First-principles data

| compound | space group | case | functional | remark | result |
|---|---|---|---|---|---|
| LiNbO3-type zinc tin trioxide | R3c | Ni substituting for Sn, 1 out of 8 | r²SCAN | - | substitutional energy 4.1 eV |
| As5 Ga2 In5 P2 | Cm | S substituting for P (next to 1 Ga and 3 In), 1 out of 6 | r²SCAN+D3(BJ)-ATM | doubtful: it includes the strain energy of another functional's geometry | substitutional energy 0.0 eV |
| Ir1 Sn2 | Fm-3m | Ge substituting for Sn, 6.25% Ge substitution | r²SCAN | - | mean density of states in a window of roughly ±0.4 eV centred on E_F 0.414 states/eV per atom |
| As2 Mo1 Ta1 (10-10) surface | P-3m1 | slab thickness = 11.5 Å | MS-PBEl | - | work function 4.5 eV |
| Al4 Ca1 Ir2 Rh1 | R-3m | - | LDA | doubtful: it includes the strain energy of another functional's geometry | formation enthalpy -0.8 eV atom⁻¹ |
| F6 Ni1 Pd1 (11-20) surface | R-3 | slab thickness = 12.3 Å | PBEsol+U | - | conduction band minimum below the vacuum level 7.5 eV |
| Hf1 Sn6 V6 (10-11) surface | P6/mmm | slab thickness = 12.4 Å | r²SCAN+rVV10+SOC | - | calculated bandgap 0.0 eV |
| C1 In2 Y6 (111) surface | Fm-3m | slab thickness = 11.2 Å | HISS | - | work function 3.7 eV |
| NaCu2H2Se2O10 | C2/m | neutral Cu vacancy, 34-atom cell | PBEsol | - | total spin magnetic moment of the cell 1 Bohr magnetons; maximum site-projected spin moment 0.321 Bohr magnetons |
| Fe3 Si1 V2 | P6_3/mmc | - | PBEsol | - | bulk modulus B 231 GPa |
| HfZr4C4N | I4/mmm | (110) surface, 7.0 Å film | HSE06 | doubtful: it includes the strain energy of another functional's geometry | surface energy γ 1.7 J/m2 |
| Co2 Mn1 Si1 | P4/mmm | - | r²SCAN | doubtful: the average over energy may be far from the value at the Fermi level itself, and can even change the other way | spin polarization near the Fermi level 88.53 % |
| Mo1 Ta6 W5 | Immm | - | PBEsol | - | lattice parameter a 4.534 Å; unit-cell edge length b 6.410 Å; c 13.61 Å; ρ 17.64 g/cm³; average nearest-neighbor distance 2.773 Å; closest atom–atom distance 2.771 Å |
| Mo3 Ta1 W1 | I4mm | vanadium substituting for Ta, 11.1% V substitution | r²SCAN | - | lattice parameter a 3.169 Å; c 15.94 Å; ⟨d_NN⟩ (dopant site, 8-fold coordination) 2.752 Å; lattice volume change on a per-atom basis -0.555 % |
| L10 TaIr (110) surface | - | slab thickness = 6.0 Å | LDA | - | mean density of states in a window of roughly ±0.2 eV centred on E_F 1.068 states/eV per atom |
| As5 B2 Ga3 | Imm2 | neutral As vacancy (next to 2 B and 2 Ga), 50-atom simulation cell | r²SCAN+rVV10 | - | calculated gap between the highest occupied and lowest unoccupied levels 0.000 eV |
| IrPtSi | F-43m | Ge substituting for Si, 1 in 8 | vdW-DF3-opt1 | - | mean density of states in a window of roughly ±0.4 eV centred on E_F 0.324 states/eV per atom |
| CaNb2IrPt | Fmm2 | - | HSE06 | - | mean density of states in a window of roughly ±0.4 eV centred on E_F 0.470 states/eV per atom |
| Au1 Ni2 Pt2 Sc1 | Imm2 | - | SCAN+rVV10 | - | formation enthalpy -0.7 eV atom⁻¹ |
| MgCuVO4 | Cmcm | Cl substituting for O (4-fold site), 1 in 16 | r²SCAN | - | total spin magnetic moment of the cell 1 Bohr magnetons; maximum site-projected spin moment 0.753 Bohr magnetons |
| Fe9 Sc1 W2 | R-3m | neutral Fe vacancy (12-fold site), 36-atom simulation cell | PBEsol | - | mean density of states in a window of roughly ±0.4 eV centred on E_F 1.267 states/eV per atom; spin polarization near the Fermi level -1.02 %; total spin magnetic moment of the cell 26.25 Bohr magnetons; maximum site-projected spin moment 1.687 Bohr magnetons |
| Ga1 Mg4 Rh1 | I4/mcm | neutral Rh vacancy, relative to the pure elements, supercell of 24 atoms | r²SCAN+rVV10 | doubtful: it includes the strain energy of another functional's geometry | energy of formation 2.1 eV |
| Co3 Ru1 (11-20) surface | P-6m2 | slab thickness = 5.1 Å | optPBE-vdW | - | mean density of states in a window of roughly ±0.2 eV centred on E_F 1.401 states/eV per atom; spin polarization near the Fermi level -29.93 %; maximum site-projected spin moment 1.816 Bohr magnetons |
| RhTeBr | C2/m | sheet, 1 layer | r²SCAN+D3(BJ) | - | average electron effective mass 0.38 m_0 |